First-principles data

With DFT (r2SCAN), we obtain for B2 Co2 La1 (space group I4/mmm, #139) a shear modulus of 87.4 GPa, a Young's modulus of 218 GPa, a Poisson ratio of 0.25, a density of 7.01 g/cm³, a hydrostatic bulk modulus of 141 GPa and a universal anisotropy index of 0.48.

With DFT (r2SCAN), we obtain for Sr2Zn2GeSi (space group P-6m2) a shear modulus of 42.3 GPa, a Young's modulus of 100 GPa, a Poisson ratio of 0.19, a density of 4.66 g/cm³, a hydrostatic bulk modulus of 51.6 GPa and a universal anisotropy index of 0.43.

With r2SCAN+rVV10, we obtain for Ba3 Bi4 O1 (space group P21/c, #14) a shear modulus of 11.4 GPa, a Young's modulus of 30.3 GPa, a Poisson ratio of 0.33, a density of 7.38 g/cm³, a hydrostatic bulk modulus of 28.3 GPa and a universal anisotropy index of 1.1.

Calculations on Ge1 Hf3 N2 (space group P63/mmc, #194) with DFT (r2SCAN) yield a shear modulus of 112 GPa, a Young's modulus of 284 GPa, a Poisson ratio of 0.27, a density of 12.7 g/cm³, a hydrostatic bulk modulus of 207 GPa and a universal anisotropy index of 0.17.

Calculations on YTi2Ir3 (space group P4/mmm) with DFT (r2SCAN) yield a shear modulus of 84.2 GPa, a Young's modulus of 220 GPa, a Poisson ratio of 0.31, a density of 12.8 g/cm³, a hydrostatic bulk modulus of 189 GPa and a universal anisotropy index of 0.16.

With DFT (r2SCAN), we obtain for AgSbS2 (space group Pnma) a shear modulus of 13.5 GPa, a Young's modulus of 36.3 GPa, a Poisson ratio of 0.34, a density of 5.10 g/cm³, a hydrostatic bulk modulus of 36.9 GPa and a universal anisotropy index of 0.82. When AgSbS2 (miargyrite, C2/c) is measured, the density is 5.25 g/cm³ (specific gravity of mineral).

With DFT (r2SCAN), we obtain for Os3 Sn7 (space group Im-3m, #229) a shear modulus of 37.4 GPa, a Young's modulus of 103 GPa, a Poisson ratio of 0.37, a density of 11.1 g/cm³, a hydrostatic bulk modulus of 133 GPa and a universal anisotropy index of 1.3.

Calculations on Dy1 Pd1 Sb1 (space group P63mc, #186) with DFT (r2SCAN) yield a shear modulus of 45.3 GPa, a Young's modulus of 117 GPa, a Poisson ratio of 0.29, a density of 9.68 g/cm³, a hydrostatic bulk modulus of 92.5 GPa and a universal anisotropy index of 0.34.

Calculations on TaCuGa2 (space group P4/mmm) with DFT (r2SCAN) yield a shear modulus of 85.5 GPa, a Young's modulus of 218 GPa, a Poisson ratio of 0.27, a density of 10.9 g/cm³, a hydrostatic bulk modulus of 160 GPa and a universal anisotropy index of 0.05.

With DFT (r2SCAN), we obtain for Ca1 Cu2 F8 Sr1 (space group I-4, #82) a shear modulus of 27.8 GPa, a Young's modulus of 74.2 GPa, a Poisson ratio of 0.34, a density of 4.17 g/cm³, a hydrostatic bulk modulus of 67.8 GPa and a universal anisotropy index of 1.1.

Calculations on Ba11 Cd6 Sb12 (space group C2/m, #12) with r2SCAN+rVV10 yield a shear modulus of 22.7 GPa, a Young's modulus of 56.0 GPa, a Poisson ratio of 0.23, a density of 5.78 g/cm³, a hydrostatic bulk modulus of 34.3 GPa and a universal anisotropy index of 0.13.

Calculations on Ca3 Cu1 Pt1 (space group Pmmn, #59) with DFT (r2SCAN) yield a shear modulus of 11.0 GPa, a Young's modulus of 30.0 GPa, a Poisson ratio of 0.37, a density of 4.89 g/cm³, a hydrostatic bulk modulus of 34.3 GPa and a universal anisotropy index of 22.

Calculations on MgPtAl (space group P-62m) with DFT (r2SCAN) yield a shear modulus of 38.0 GPa, a Young's modulus of 103 GPa, a Poisson ratio of 0.36, a density of 8.14 g/cm³, a hydrostatic bulk modulus of 120 GPa and a universal anisotropy index of 0.76.

Calculations on Zr3NiAl2C (space group Fd-3m) with DFT (r2SCAN) yield a shear modulus of 107 GPa, a Young's modulus of 261 GPa, a Poisson ratio of 0.22, a density of 5.95 g/cm³, a hydrostatic bulk modulus of 155 GPa and a universal anisotropy index of 0.00.

Calculations on Mo1 O5 Sb1 (space group P21/c, #14) with r2SCAN+U yield a shear modulus of 68.2 GPa, a Young's modulus of 166 GPa, a Poisson ratio of 0.22, a density of 5.64 g/cm³, a hydrostatic bulk modulus of 96.7 GPa and a universal anisotropy index of 0.60.

Calculations on ordered Ba0.75Sr0.25Zn2 (space group P3m1, #156) with DFT (r2SCAN) yield a shear modulus of 18.6 GPa, a Young's modulus of 47.1 GPa, a Poisson ratio of 0.27, a density of 5.81 g/cm³, a hydrostatic bulk modulus of 32.4 GPa and a universal anisotropy index of 0.44.